Simulation summary

With r2SCAN, we obtain for the monoclinic BaPt2Sb2 (001) surface (space group C2/m, No. 12) (top layer Sb, then 2 Pt) a work function of 4.51 eV.
With r2SCAN, we obtain for the (110) surface of L12 NbZn3 (space group Pm-3m) (ending in NbZn over 2 Zn) a work function of 3.93 eV.
Calculations on the (110) surface of Mn2FeGe3 (space group Cmmm) (ending in MnGe over Ge) with r2SCAN yield a work function of 4.26 eV.
Calculations on the hexagonal Sc4SbS3 (10-11) surface (space group P63/mmc, No. 194) (top layer Sb (out of ScSb), then Sc, Sc, S, ScS, Sb (out of ScSb), S, Sc (out of ScSb) and Sc) with r2SCAN yield a work function of 3.65 eV.
Calculations on the tetragonal SmAg2Si2 (101) surface (space group I4/mmm, No. 139) (top layer Sm, then Ag) with r2SCAN yield a work function of 2.44 eV.
With r2SCAN, we obtain for the inverse Heusler Mn2RhGa (111) surface (space group F-43m, No. 216) (top layer Mn, then Ga) a work function of 3.30 eV.
Calculations on the (10-11) surface of Zr5Al4 (space group P63/mcm) (ending in Zr over Al) with r2SCAN yield a work function of 3.67 eV.
Calculations on the monoclinic Nb15MoO41 (001) surface (space group C2, No. 5) (top layer O, then Nb and O) with r2SCAN yield a work function of 6.17 eV.
Calculations on the Heusler Ru2CrSn (100) surface (top layer 2 Ru, then CrSn) with r2SCAN yield a work function of 3.90 eV.
Calculations on the orthorhombic Pd3Ge (001) surface (space group Cmcm, No. 63) (top layer Pd, then PdGe) with r2SCAN yield a work function of 4.33 eV.
With r2SCAN, we obtain for the tetragonal NdMgSn (101) surface (space group I4/mmm, No. 139) (top layer Mg, then Nd) a work function of 3.40 eV.
With r2SCAN, we obtain for the monoclinic Cu8O7 (001) surface (space group Cm, No. 8) (top layer O, then O and Cu) a work function of 5.38 eV.
Calculations on the (110) surface of LaCu7O12 (space group Im-3) (ending in 2 O over O) with r2SCAN yield a work function of 6.16 eV.
Calculations on the tetragonal ErMn4Al8 (101) surface (space group I4/mmm, No. 139) (top layer ErMn2Al2, then Al) with r2SCAN yield a work function of 3.89 eV.
With r2SCAN, we obtain for the tetragonal Fe5SiB2 (001) surface (space group I4/mcm, No. 140) (top layer 2 Fe, then FeB2) a work function of 4.18 eV.
Calculations on the tetragonal Ba2ScO4 (103) surface (space group I4/mmm, No. 139) (top layer half a layer of O, then Ba) with r2SCAN yield a work function of 4.96 eV.
With r2SCAN, we obtain for the (110) surface of NbPtB (space group Cmcm) (ending in Nb over Nb) a work function of 4.17 eV.
Calculations on the tetragonal FeNiRh4Al2 (001) surface (space group P4/mmm, No. 123) (top layer 2 Rh, then FeAl) with r2SCAN yield a work function of 4.29 eV.
Calculations on the orthorhombic YScNi2Al (011) surface (space group Imm2, No. 44) (top layer Y, then Ni) with r2SCAN yield a work function of 2.85 eV.
Calculations on the orthorhombic SrAgZn (101) surface (space group Imm2, No. 44) (top layer 2 Zn, then 2 Ag) with r2SCAN yield a work function of 3.69 eV.
Calculations on the tetragonal Sr2IrIn8 (101) surface (space group P4/mmm, No. 123) (top layer In, then Sr) with r2SCAN yield a work function of 3.04 eV.
With r2SCAN, we obtain for the rhombohedral Fe3Co2Al3 (0001) surface (space group R3m, No. 160) (top layer Al, then Co) a work function of 4.43 eV.
Calculations on the (101) surface of Er5Au2Bi (space group I4/mcm) (ending in half a plane of Er over Au) with r2SCAN yield a work function of 3.15 eV.
Calculations on the tetragonal holmium nickel borocarbide (101) surface (space group I4/mmm, No. 139) (top layer Ho, then Ni) with r2SCAN yield a work function of 2.64 eV.
Calculations on the (10-11) surface of GdZnTl (space group P63/mmc) (ending in half a plane of Zn over Gd) with r2SCAN yield a work function of 3.31 eV.
With r2SCAN, we obtain for the tetragonal TiNb5Ir2 (100) surface (space group P-4m2, No. 115) (top layer TiNbIr, then Nb) a work function of 4.34 eV.
With r2SCAN, we obtain for the trigonal Sr6Pd2Au (0001) surface (space group P-31m, No. 162) (top layer half a layer of Au, then 3 Sr) a work function of 2.92 eV.
Calculations on the Magnéli phase V7O13 (103) surface (top layer 2 O, then O, O and O) with r2SCAN yield a work function of 5.26 eV.
With r2SCAN, we obtain for the tetragonal Hg2SnSiP4 (101) surface (space group I-4, No. 82) (top layer half a layer of P, then Hg) a work function of 5.06 eV.
Calculations on the (101) surface of SrAu2Al (space group Pnma) (ending in Sr over Au) with r2SCAN yield a work function of 3.07 eV.
With r2SCAN, we obtain for the hexagonal Sc3O (0001) surface (space group P63/mcm, No. 193) (top layer half a layer of O, then 3 Sc) a work function of 3.84 eV.
Calculations on the tetragonal Sr2Nb5O9 (101) surface (space group P4/mmm, No. 123) (top layer SrNbO, then NbO) with r2SCAN yield a work function of 2.83 eV.